Calculated properties

w-AlN, vacancy–gallium complex (VN–GaAl), charge 0, spin 1/2, about C1 symmetry, nucleus: N with 4 Al at 1.88 to 1.90 Å, 4.79 Å from the atom with the most spin by r2SCAN on HSE06 geometries (remark: in a test radical the isotropic part was over 25% off the all-electron value) => a_iso(¹⁴N) 18.1 MHz, dipolar hyperfine coupling T of ¹⁴N (A∥ = A_iso + 2T) 1.86 MHz
Pca2_1 Hf0.5Zr0.5O2(111) ferroelectric capacitor with Pt(111) electrodes under short-circuit boundary conditions, 6 cation planes thick, ordered alloy, fcc Pt strained to fit the film, abrupt single-domain model, polarization counted from cubic fluorite, with 1/2 H added for each outermost cation at its top interface, polarized toward the top interface by HSE06 band edges on the r2SCAN+rVV10 line-up (remark: this method missed its lab check; an electrode reconstructed) => electron SBH at the interface on the tail side of the polarization vector 2.81 eV, electron SBH at the interface on the head side of the polarization vector 2.58 eV, Schottky barrier for holes ΦBp (P away from the contact) 2.93 eV, hole injection barrier at the electrode to which the polarization points 3.17 eV
glassy SnO2, one H2 molecule, at one cell's bottleneck, in a ring of 4 Sn and 4 O atoms, centred 1.82 Å from the nearest atom of the undisturbed glass, closest contact H to O 1.87 Å by rev-vdW-DF2 on r2SCAN+rVV10 geometries (remark: not checked against measurements; a learned potential made the glass; bonds of the glass change; for the intact gas, which may also react with the glass) => permeation activation energy EP (maximum along the most favorable pathway through the glass, measured from the free gas) 1.92 eV, migration barrier from the lowest-energy site to the highest saddle point on the most favorable path through the glass 1.61 eV
3C-SiC (space group F-43m) doped with 3.0×10²¹ cm⁻³ Pb occupying 6.25% of the Si sites, periodic array of neutral dopants, at the undoped r2SCAN lattice, no spin-orbit coupling by DFT-r2SCAN (remark: not checked against measurements) => mean energy of the Pb s level in the conduction band (above the valence band edge) 4.53 eV, bottom of the Pb s level in the conduction band (above the valence band edge) 3.95 eV, top of the Pb s level in the conduction band (above the valence band edge) 4.92 eV, filling of the Pb s level in the conduction band 0.0 %, share on Pb of the Pb s level in the conduction band 32 %
lone W adatom on the Ti-alloyed Cu(100) surface, with Ti in 25% of top-layer sites by r2SCAN+rVV10 (remark: not checked against measurements; the adatom is metastable, as it's lower once it enters or rearranges the surface; it may sink or react before it hops; the added element's arrangement is assumed) => Ea for hopping along the fast-diffusion direction 0.612 eV
amorphous InGaO_x (In/Ga = 2/1), O atom (bonded to 2 In and 1 Ga at 1.87 to 2.14 Å) (the lower in coupling of 2 such), defect-free, quenched sample 8 by r2SCAN with semicore states (remark: such values missed their lab check; a learned potential made the glass) => ¹⁷O C_Q 3.37 MHz
amorphous InZnO_x (In/Zn = 2/1), O atom (bonded to 2 In and 1 Zn at 1.96 to 2.18 Å), defect-free, quenched sample 8 by LAK on r2SCAN geometries (remark: such values missed their lab check; a learned potential made the glass) => ¹⁷O C_Q -4.44 MHz
the reaction Rh(cod)(Cp)* → Rh(cod)* + (Cp)* on Rh(111) precovered with 5.7 NH per nm², 1.57 nm² cell, cod: 1,5-cyclooctadiene by RPBE//rev-vdW-DF2 (remark: the barrier may be too high, as the path starts above the reactants' lowest state; a lower path may have been missed) => energy of the activated complex relative to the reactant in the gas phase 3.32 eV
amorphous indium gallium zinc oxide with an atomic ratio of In:Ga:Zn = 1:4:1, O atom (bonded to 1 In, 2 Ga and 1 Zn; 2.57 Å from the defect) at an O vacancy holding one H (charge +1; as H on metal; the missing O was bonded to 1 In, 2 Ga and 1 Zn; nearest metals Ga at 1.8 Å, Zn at 2.1 Å, Ga at 2.3 Å, In at 2.4 Å and Ga at 3.5 Å) by HSE06 on r2SCAN geometries (remark: such values missed their lab check; a learned potential made the glass) => ¹⁷O C_Q 1.71 MHz
alpha-Al2O3 [R-3c], Co on Al's site, charge -1, spin 3/2, about C3 symmetry, nucleus: Co with 6 O at 1.97 to 2.14 Å, part of the defect and with the most spin by r2SCAN on HSE06 geometries (remark: transition-metal guests' couplings missed their lab check; the orbital term is left out, and may be large; in a test radical the isotropic part was over 25% off the all-electron value) => isotropic hyperfine coupling constant of ⁵⁹Co -140 MHz, axial hyperfine interaction constant b for Co-59 (A∥ = a + 2b) 22.7 MHz
4H-SiC, substitutional boron impurity at the carbon site (BC), 4H polytype, charge 0, nearly C3v symmetry by RPBE at r2SCAN's lattice => ⟨d(B–Si)⟩ (defect B, 4 neighbors, 96-site cell, 1 k-point) 1.934 Å
gas-phase oxidative addition Cu(hfac) + SiH2Cl2 → Cu(SiH2Cl)(hfac)Cl, hfac: hexafluoroacetylacetonate by transition-state theory with Eckart tunneling on ωB97M-V//ωB97X-D3(BJ) (remark: this method missed its lab check on rates; needs a change of spin, so may be far slower; may be far slower at low pressure; a path in another spin may be far faster) => log10 of the high-pressure-limit rate constant (cm³ molecule⁻¹ s⁻¹) for the triplet pathway at 100 °C -41.7, log10 of the high-pressure-limit rate constant (cm³ molecule⁻¹ s⁻¹) for the triplet pathway at 200 °C -35.9, log10 of the high-pressure-limit rate constant (cm³ molecule⁻¹ s⁻¹) for the triplet pathway at 300 °C -32.1, log10 of the high-pressure-limit rate constant (cm³ molecule⁻¹ s⁻¹) for the triplet pathway at 400 °C -29.4
zinc blende GaAs, vacancy–oxygen complex (VGa–OAs), charge 0, C3v symmetry, local vibrational mode: the only one, 2-fold degenerate by HSE06 at r2SCAN's lattice (remark: another spin is lower in r2SCAN) => harmonic frequency calculated in the 64-atom host supercell with one k-point 410 cm^-1
InSb (F-43m) with Zn on 3.12% of the In sites (4.5×10²⁰ cm⁻³), periodic array of neutral dopants, at the undoped r2SCAN+rVV10 lattice, no spin-orbit coupling by DFT-r2SCAN (remark: the same calculation in HSE06 missed its lab check) => Burstein–Moss shift of the undoped host at the same hole concentration in the rigid-band approximation 0.404 eV, optical mass m_opt of the pristine host in the rigid-band approximation (RBA) at equivalent hole doping 0.375 m₀, ħω_p (unscreened, undoped host in the RBA, equal hole density) 1.29 eV
SiO2 on Si0.5Ge0.5(001) pseudomorphic to Si, Si dangling bond (backed by two Si and one Ge, a model of the Pb1 centre) near the interface, 1.0 Å into the Si0.5Ge0.5 from interface 1, total charge 0, reaction: Si• + H2O → Si-OH + H by HISS + transition-state theory with a kT/h prefactor (remark: one path at one site in one model; the bonds that change differ from those named; the released atom ends up bonded, not free; an end point may not be fully relaxed; not checked against measurements) => lg(kf/s⁻¹), ZPE-corrected, at 125 °C -8.2, lg(kf/s⁻¹), ZPE-corrected, at 400 °C 0.6
amorphous InZnO_x (In/Zn = 1/2), O atom (bonded to 1 In and 3 Zn at 1.96 to 2.17 Å), defect-free, quenched sample 6 by r2SCAN with semicore states (remark: such values missed their lab check; a learned potential made the glass) => ¹⁷O C_Q -1.16 MHz